Computed values

compound & symmetry & case & functional & calculated energy band gap [eV] & experiment \\
\hline
Ti$_3$Mo$_2$Co (101) & P4/mmm & 11.6 Å thick film & r2SCAN meta-GGA & 0.0 & - \\
Nb$_2$Au & - & thin film exposing the (100) face, thickness: approx. 8 Å & r2SCAN meta-GGA & 0.0 & - \\
Sc$_3$Ta$_2$NbC$_6$ (010) & C2/m & 14.3 Å thick film & MS-PBEl & 0.0 & - \\
Sc$_2$Ag$_3$ & I4/mmm & - & DFT-LDA & 0.0 & - \\
V4AgGaC2 & P-6m2 & - & HSE06 hybrid DFT & 0.0 & - \\
RbSnCl2I & P-1 & (110) surface, 18.4 Å film & HLE16 & 3.2 & - \\
TaB$_2$ (110) & I4$_1$/amd & 11.2 Å thick film & HISS & 0.0 & bulk TaB2 (P6/mmm): band gap 0 eV (metallic, no gap) \\
AuAlS$_2$ (110) & P2/c & 9.4 Å thick film & HSE06 hybrid DFT & 1.7 & - \\
Sr$_2$AuIn$_3$ & Cm & - & GGA-PBEsol & 0.0 & - \\
Mn$_2$Co$_4$Ga$_2$C & - & thin film exposing the (101) face, roughly 8 angstroms thick, using the ordered phase's crystallographic axes, outermost cobalt atoms replaced by rhodium & r2SCAN meta-GGA & 0.0 & - \\
La3AlTl3Sn2 & Cm & - & optB88-vdW & 0.0 & - \\
InGaP2 & R-3m & (11-20) surface, 4.0 Å film & HISS+SOC & 1.4 & bulk InGaP2 (phase not stated): band gap 1.8 eV \\
TiTaMo$_2$ (001) & Cmcm & 6.7 Å thick film & HSE12 & 0.0 & - \\
BiSb5Te8 & Immm & - & HSE06 hybrid DFT & 0.0 & - \\
Ca2PdIn & P4/mmm & (110) surface, 7.4 Å film & GGA-PBEsol & 0.0 & - \\
Pb$_2$SnSSe$_2$ & Imm2 & - & SCAN & 0.2 & - \\
CaRhSi (100) & P4/nmm & 14.3 Å thick film & HISS & 0.0 & - \\
Ba$_2$NiPtGe$_6$ & Amm2 & - & r2SCAN meta-GGA & 0.0 & - \\
V$_2$W & P6$_3$/mmc & - & HSE06 hybrid DFT & 0.0 & - \\
SrPdSb & P63/mmc & (11-20) surface, 4.5 Å film & BEEF-vdW & 0.0 & - \\
Sc$_4$IrCoNi$_2$ (11-20) & R-3m & 11.1 Å thick film & BLYP & 0.0 & - \\
Ta$_5$Nb$_3$N$_6$ & C2/m & - & vdW-DF-cx & 0.0 & - \\
YHfP$_2$ (11-20) & R-3m & 7.6 Å thick film & HISS+SOC & 0.0 & - \\
MgHgZn2S4 & R3m & (11-20) surface, 7.8 Å film & HSEsol & 2.8 & - \\